a 5-atom Al cluster on Ag(111), unreacted with the surface / DFT (PBEsol) (remark: the same calculation in r2SCAN+rVV10 missed its lab check) / energy of the heaped or upright form less the flat-lying form 0.60 eV
cubic Zr3In (Pm-3m, cubic) / RPBE + Boltzmann transport with electron-phonon scattering (remark: the same calculation in r2SCAN missed its lab check) / phonon-limited electrical resistivity at 295 K 33.1 μΩ-cm / carrier mean free path of the electrons at 295 K, as the ρλ product over the electron-phonon resistivity 4.62 nm
a-SiO2 with an OH site density of 4.1 sites/nm², tetraisopropoxohafnium adsorbed on a full inhibitor layer of bis(dimethylamino)dimethylsilane (bound by SiMe2(NMe2)2 + H* → SiC4H12N* + C2H7N; 2.1 per nm²), 1.45 nm² supercell / rev-vdW-DF2//r2SCAN+rVV10 (remark: not checked against measurements; one patch of a glass that a learned potential made; the slab has a lower form) / non-dissociative adsorption energy (negative if bound) -0.91 eV
anatase TiO2 with 1 Si for Ti in 8 formula units, (001) film at +2% biaxial strain, space group P-42m, the ideal anatase cell's axes a ≤ b, single domain at 0 K and fixed strain / DFT-LDA (remark: the same calculation in r2SCAN+rVV10 missed its lab check) / relative permittivity normal to the film between −1 and +1 MV/cm 23.0 / P(1 MV/cm) − P(0) along the film normal 1.95 μC/cm2 / stored energy density U (E = 1 MV/cm, out of plane) 0.97 J/cm³
gas-phase ion-pair formation e⁻ + Zn(NMe2) → Zn⁺ + NMe2⁻ + e⁻ / CCSD(T)//ωB97X-D3(BJ) (remark: not checked against measurements) / reaction threshold energy from thermochemistry at 0 K 9.39 eV
m-zirconia, tellurium-on-oxygen substitution, 4-coordinate O site, mean O–Zr bond length 2.21 Å, spin-only moments 0 μB (charge +4) and 1 μB (charge +3) / hybrid DFT (HSE06) (remark: it has rearranged away from the named sites; one charge is never the lowest (negative U); an unsure charge correction) / (+4/+3) charge transition level above the VBM 3.07 eV / (+4/+3) charge transition level below the CBM 2.22 eV
the aqueous reaction H2O + Ta(O)(OH)2(NHTa(O)(OH)2) → Ta(O)(OH)2(NH2) + Ta(O)(OH)3, undissociated molecules at 1 mol/L in pure water, no explicit solvent / r2SCAN-D4/SMD//B3LYP-D4 (remark: checked against only a few measurements) / Gibbs free energy of reaction at 25 °C -49.4 kJ/mol
Ta(NH3)I5 adsorbed on (10-11)-oriented ε-TaN terminated by nitrogen atoms / rev-vdW-DF2 (remark: this method missed its lab check; some starts fell apart, so it may be short-lived) / ΔE_f [Ta(s), HI(g), NH3(g), H2(g) reference] -7.83 eV
clean NiSi(010) (Pnma setting, b the shortest axis), inhibitor layer of butanethiol (bound by BuSH → C4H9S* + H*), 1.13 nm² supercell / optB88-vdW//r2SCAN+rVV10 (remark: r2SCAN+rVV10 missed its lab check on layers' densities and losses; the slab has a lower form) / incremental reaction energy per molecule from 0 to 0.9 molecules per nm² -2.40 eV / incremental reaction energy per molecule from 0.9 to 1.8 molecules per nm² -2.07 eV / incremental reaction energy per molecule from 1.8 to 2.7 molecules per nm² -1.75 eV / incremental reaction energy per molecule from 2.7 to 3.5 molecules per nm² -1.81 eV / incremental reaction energy per molecule from 3.5 to 4.4 molecules per nm² -1.25 eV / incremental reaction energy per molecule from 4.4 to 5.3 molecules per nm² -0.53 eV
Σ13 (001) twist grain boundary in fcc Rh / DFT (PBEsol) (remark: the same calculation in r2SCAN missed its lab check) / interfacial energy of the grain boundary 1.332 J m⁻²
Cu_6 cluster on H-terminated Si0.5Ge0.5(100)-(2×1) (one H per dimer atom), lowest-energy structure found, unreacted with the surface / HSE06+D3(BJ)//r2SCAN+rVV10 (remark: the same calculation in r2SCAN+rVV10 missed its lab check; a larger cell may hold a lower, longer shape; rests on an intact structure that is metastable against reacting with the surface) / E_b = (E_slab + n E_atom − E_cluster/slab)/n 2.38 eV / splitting energy into 4-atom + 2-atom adsorbed clusters 0.96 eV
gaseous V(SH)2, name: bis(sulfanyl)vanadium / ωB97M-V//ωB97X-D3(BJ) / change in anion energy upon geometry optimization from the neutral structure -0.08 eV
one Au atom on free-standing monolayer 1H-TaS2 with O in place of one S of the upper face / RPBE on rev-vdW-DF2 geometries (remark: the same calculation in r2SCAN+rVV10 missed its lab check) / E_ads at the most favorable site, referenced to the isolated atom, positive for binding 1.00 eV / saddle-point energy for passing through, measured from the free-atom limit 1.97 eV / most favorable site energy, adatom on the perfect sheet as reference -0.07 eV / transition-state energy for passing through the sheet, relative to an adatom on the pristine sheet 2.90 eV
appearance of F⁺ from gaseous CF3SO3H under electron impact (co-products: CF2SO2OH + 2 e⁻), parent molecule: trifluoromethanesulfonic acid / ωB97M-V//ωB97X-D3(BJ) (remark: not checked against measurements) / reaction threshold energy from thermochemistry at 0 K 22.68 eV
Ti(NH3)CpCl3 adsorbed on N/Ti-terminated TiN(100) / RPBE//rev-vdW-DF2 (remark: the same calculation in rev-vdW-DF2 missed its lab check) / formation energy referenced to solid Ti and gas-phase CH4, HCl, NH3 and H2 1.12 eV
amorphous InGaZnO_x (In/Ga/Zn molar ratio 1/3/2), Ga atom (bonded to 5 O; 3.77 Å from the defect) at an O vacancy holding one H (charge +1; as H on metal; the missing O was bonded to 1 In, 1 Ga and 2 Zn; nearest metals Ga at 1.7 Å, Zn at 2.1 Å, Zn at 2.3 Å, In at 2.8 Å and Ga at 3.5 Å) / HSE06 on r2SCAN geometries (remark: such values missed their lab check; a learned potential made the glass) / C_Q (e²qQ/h) of ⁷¹Ga -9.5 MHz
polar orthorhombic (Pca21) HfO2 with Ba on 3.12% of the cation sites and compensating vacancies on 1.56% of the O sites, (001) film at +1% biaxial strain, one quasi-random Hf31BaO63 cell / HSE06 on r2SCAN+rVV10 geometries (remark: not checked against measurements) / computed bandgap energy (counting any defect levels) 5.50 eV
rutile SnO2 (P42/mnm), vacancy of O next to a vacancy of Sn, charge -1, spin 1/2, about C1 symmetry, nucleus: Sn with 6 O at 1.93 to 2.13 Å, 2.09 Å from the atom with the most spin / PBEsol on HSE06 geometries / site spin magnetisation (Voronoi-cell integration) -0.006 electrons
clean copper (111) surface, reaction HfCp(OMe)3 → Hf(C5H5)(OMe)2* + OMe* (HfCp(OMe)3 = (cyclopentadienyl)trimethoxohafnium), 0.88 nm² periodic slab, gas held at 10 Pa / transition-state theory on r2SCAN+rVV10 (remark: this method missed its lab check on sticking probabilities; crowded by its periodic images) / base-10 logarithm of the Arrhenius A factor for reaction from the adsorbed precursor state in s⁻¹ at 250 °C 12.3 / log10(k/s⁻¹) from the adsorbed state at 250 °C 6.7
orthorhombic Rh2Si (Pnma, orthorhombic), random vacancies on the Si sublattice, 6.2 defects per 100 lattice sites, i.e. 19% of the Si sublattice / r2SCAN on PBEsol geometries (remark: the perfect host distorts too) / density of states at the Fermi level 0.68 states/(eV atom)
chlorinated α-Al2O3(0001), with 5.1 terminal Cl and 5.1 bridging OH per nm², etch step *AlCl + *OH + HCl(g) → *AlCl-Cl + H2O(g) (HCl turning OH into H2O), 1.37 nm² cell / ωB97M-V//r2SCAN+rVV10 (remark: not checked against measurements; includes a rearrangement after desorption) / overall barrier including desorption (largest rise from any state to a later one) 1.53 eV
silicon, interstitial calcium atom, net spin moment: 0 μB for charge +2, 1 μB for charge +1 / HSE06 + one-dimensional multiphonon theory (remark: from an extrapolated curve; other routes probably dominate; such values missed their lab check badly, and real capture can be far faster) / electron trapping cross-section at 300 K, direct multiphonon mechanism, trap charge +2 before capture 6.8e-17 cm² / electron trapping cross-section at 150 K, direct multiphonon mechanism, trap charge +2 before capture 2.7e-17 cm² / electron trapping cross-section at 450 K, direct multiphonon mechanism, trap charge +2 before capture 1.8e-16 cm² / electron capture coefficient C_n at 300 K by direct multiphonon capture, initial charge state +2 1.4e-09 cm³/s / apparent activation energy for thermally activated electron capture, from σ_n(T) near 300 K, capture at charge +2 0.05 eV
Mo(110), with half a layer of O in threefold hollows (2×1), Cl atom (in Cl2Ti; bonded to Ti, and to Mo of the surface) of reacted TiCl4 (split into Cl2Ti (on Mo and O) and 2 × Cl (on Mo)), coverage 0.89 per nm² / PBEsol ΔSCF on r2SCAN+rVV10 geometries (remark: its lab check passed, but had no case like this; other products may be lower) / binding energy of the Cl 2p3/2 photoemission line (zero at the Fermi level, calibrated using one measured line) 199.04 eV
an isolated pair of neutral Sr and Pb atoms, lowest electronic state found, the interaction energy over the bare nuclei's repulsion / scalar-relativistic r2SCAN (remark: not checked against measurements; lacks spin-orbit coupling, which matters here) / screening function at r = 1.1 Å 0.00459 / screening function at r = 1.2 Å 0.00337 / screening function at r = 1.3 Å 0.00250 / screening function at r = 1.4 Å 0.00187 / screening function at r = 1.5 Å 0.00139 / screening function at r = 1.6 Å 0.00104
clean RuAl(110), C atom (bonded to 3 H and O; C-O 1.40 Å) of intact adsorbed Ti(OMe)4, surface concentration Γ = 1.00 nm⁻² / r2SCAN ΔSCF on r2SCAN+rVV10 geometries (remark: not checked against measurements) / core-level C 1s binding-energy shift (relative to C bonded to 3 H and O in gaseous Ti(OMe)4, after adding the adsorbate-free surface's work function) -1.34 eV / initial-state part of the C 1s shift (relative to C bonded to 3 H and O in gaseous Ti(OMe)4, after adding the adsorbate-free surface's work function) 1.32 eV / final-state (screening) part of the C 1s shift (relative to C bonded to 3 H and O in gaseous Ti(OMe)4, after adding the adsorbate-free surface's work function) -2.66 eV
InGaZnO4 with an amorphous structure, O atom (bonded to 1 In, 1 Ga and 1 Zn; 2.68 Å from the defect) at interstitial H (charge +1; as a hydroxyl; nearest metals Zn at 2.3 Å, Zn at 2.5 Å, In at 2.5 Å, In at 2.6 Å and In at 2.8 Å) / DFT (r2SCAN) (remark: not checked against measurements; a learned potential made the glass; without the cell's charged background, about 0.2 eV higher per unit of positive charge; with the core hole its sign may differ) / O 1s binding energy shift in the initial-state approximation, relative to the O mean in the pristine film -0.31 eV / change in the atom's initial-state O 1s binding energy on introducing the defect 0.02 eV
beta-silicon carbide, hafnium-on-silicon substitution, neutral point defects, number density 1·10²⁰ cm⁻³ / HSE06 (partly with r2SCAN force constants) + T-matrix and Boltzmann transport (remark: the same calculation in r2SCAN missed its lab check; from a small supercell, whose images affect the defect strongly) / k_L (T = 300 K, boundary scattering length 20 nm) 31.3 W/mK / k_L (T = 300 K, boundary scattering length 100 nm) 68.4 W/mK / k_L (T = 300 K, boundary scattering length 1000 nm) 103 W/mK
orthorhombic BaPtIn2 (Cmcm, orthorhombic), at the r2SCAN equilibrium geometry, lattice constants ordered a < c < b / r2SCAN + SOC / v_F (Fermi-surface average) 5.92 ×10⁵ m/s
interstitial H in amorphous In-Zn oxide (In:Zn = 5:1), 28 sampled sites that can trap electrons, Fermi level at the conduction band minimum / hybrid DFT (HSE06) (remark: a learned potential made the glass) / fraction of sites with stable charge state +1 100 %
fluorinated bixbyite Y2O3(111), with 3.1 F per nm², reaction Y(hfac)2* + F* → Y vacancy + YF(hfac)2(g) at a top Y atom (originally bonded to 3 O and 3 F), 1.94 nm² cell / HSE06-D3(BJ)//r2SCAN+rVV10 (remark: not checked against measurements; a state may be metastable) / desorption energy of the etching product 7.23 eV
P42/nmc tetragonal Hf0.5Zr0.5O2, Gd on 6.25% of cation sites, compensating O vacancies on 1.56% of O sites, Hf15Zr15Gd2O63 SQS supercell, one configuration, matched to the polar phase's (001) plane at -3% biaxial strain, own lowest-energy orientation / DFT (PBEsol) (remark: not checked against measurements; 4f levels left out) / computed bandgap energy (counting any defect levels) 4.01 eV
interstitial F at the B20 CoSi(001)/N-terminated TiN(111) interface, interfacial solute density of one atom per 1.15 nm², 6:15 surface cells in coincidence at 0°, TiN side strained by 1.5% and -2.4% / RPBE (remark: the same calculation in r2SCAN missed its lab check; an idealized interface, with no sites tried inside the TiN; the host has moments that may be an artifact; the interface was relaxed in a higher electronic state) / free-surface minus interface segregation energy per solute atom (Rice-Wang, negative = embrittling), with the solute on the CoSi fracture surface -3.00 eV